Computed values

MS-PBEl run on Al3Co2Fe2Si (P4/mmm), +2% [001] uniaxial strain finished: density of states N(E) averaged over approximately EF ± 0.2 eV = 0.516 states/eV per atom, spin polarisation in the vicinity of the Fermi level = -32.03 %, highest spin magnetic moment among all atomic sites = 0.454 μB
r²SCAN+rVV10 run on Si7C5Ge2 (R3m), at p = 4 GPa finished: density of states N(E) averaged over approximately EF ± 0.4 eV = 0.161 states/eV per atom
DFT-PBEsol run on PbMgBa6O2 (Fm-3m), -1% (001) biaxial strain finished: density of states N(E) averaged over approximately EF ± 0.2 eV = 0.967 states/eV per atom, strain energy per atom = 1.134 meV per atom, half-trace of the in-plane stress tensor (compression negative) = -0.590 GPa
DFT-PBEsol run on TaMo7 (Immm) finished: density of states N(E) averaged over approximately EF ± 0.2 eV = 0.541 states/eV per atom
DFT-r2SCAN run on NbTiPbBaO6 (I4/mmm), at p = 4.5 GPa finished: density of states N(E) averaged over approximately EF ± 0.4 eV = 0.229 states/eV per atom
DFT-r2SCAN run on Zn2Hg3S2Te3 (Imm2) finished: average volume per atom = 28.5 Å³ per atom
DFT-PBEsol run on B2Al5As4Bi3 (R3m), at p = 4 GPa finished: density of states N(E) averaged over approximately EF ± 0.4 eV = 0.165 states/eV per atom
DFT-PBEsol run on AgPdCaSi2 (I-4m2) finished: bulk modulus B0 = 106 GPa
r²SCANh run on InGaB2As4 (Cm), at 5 GPa finished: theoretical lowest direct bandgap = 0.988 eV, median energy of optical excitations = 5.085 eV
PBE0@PBE run on hexagonal La2O3 (P-3m1), -1% uniaxial strain along [11-20] finished: theoretical lowest direct bandgap = 6.570 eV; vs expt.: La2O3 (C-form, Ia-3): optical gap = 5.6 eV (film, onset of strong absorption, UV absorption edge)
DFT-r2SCAN run on Pt4Sr5 (C2/m) finished: average volume per atom = 29.3 Å³ per atom
LDA+U run on HgZn2Se2Te (Cm) finished: hole effective mass (harmonic mean over directions) = 0.115 m_e
DFT-r2SCAN run on Zr4VC4 (I4/m) finished: average volume per atom = 13.6 Å³ per atom
optB86b-vdW run on HgZn2S2Te (I-4m2) finished: electron effective mass m* = 0.05 m_e
GW (G0W0 from HSE06) run on GeCl3 (R-3), at p = 3 GPa finished: theoretical lowest direct bandgap = 6.878 eV, median energy of optical excitations = 12.28 eV
HSE06+D3(BJ) run on C10H8N2 (P21/c) (remark: doubtful) finished: hole effective mass (harmonic mean over directions) = 3.693 m_e
DFT-HSE06 run on KSnTa2O6 (Fm-3m) finished: density of states N(E) averaged over approximately EF ± 0.2 eV = 0.216 states/eV per atom
MACE-MPA-0 (machine-learned potential) run on Pd2PtFeMn2 (P4mm), -1.5% [110] uniaxial strain (remark: not the ground state) finished: average volume per atom = 14.7 Å³ per atom
HSE06+D3 run on C4H11NO2S (Pmn21), under +3.38% shear between [100] and [001] finished: electron effective mass m* = 1.02 m_e
vdW-DF-cx run on Ag8Nb (I4/mmm) (remark: doubtful: it includes the strain energy of another functional's geometry) finished: enthalpy of formation = 0.21 eV atom⁻¹
DFT-PBEsol run on InGa2PAs2 (P3m1), -1.5% (0001) biaxial strain finished: strain energy per atom = 5.173 meV per atom, half-trace of the in-plane stress tensor (compression negative) = -2.320 GPa
DFT-HSE06 run on alpha-PbO2, at p = 8 GPa finished: theoretical lowest direct bandgap = 0.552 eV
PET-OMat-S (machine-learned potential) run on CrMgRbCl6 (P312) finished: enthalpy of formation = -1.77 eV atom⁻¹
DFT-PBEsol run on V10SrO15 (Cmce), +2% [010] uniaxial strain (remark: without LO-TO splitting) finished: highest Γ-point phonon frequency = 717 1/cm
DFT-HSE06 run on Sn2CaTe3 (Immm) finished: electron effective mass m* = 0.13 m_e
DFT-HSE06 run on K2NaP (P63/mmc) finished: theoretical lowest direct bandgap = 0.976 eV, hole effective mass (harmonic mean over directions) = 0.946 m_e
MACE-MPA-0 (machine-learned potential) run on In7Pd3 (Im-3m) finished: average volume per atom = 22.2 Å³ per atom
PET-OMat-S (machine-learned potential) run on In2Ni12VNb (I4/mmm) finished: average volume per atom = 12.4 Å³ per atom
MACE-MPA-0 (machine-learned potential) run on Al2CoSr (Cmcm) finished: enthalpy of formation = -0.29 eV atom⁻¹
r²SCAN+rVV10 run on T-phase FeBiO3, +1.2% [110] uniaxial strain finished: highest spin magnetic moment among all atomic sites = 3.938 μB, strain energy per atom = 1.094 meV per atom, σ (uniaxial, tension positive) = 2.365 GPa; vs expt.: unstrained FeBiO3 (R3c): ordered moment = 3.8 μB (for Fe, approximate)
MACE-MPA-0+D3(BJ) (machine-learned potential) run on Au2Mg2Ca3P4 (P-3m1) finished: bulk modulus B0 = 82 GPa
DFT-PBEsol run on Zn4S2SeTe (P3m1), -2% [0001] uniaxial strain finished: electron effective mass m* = 0.14 m_e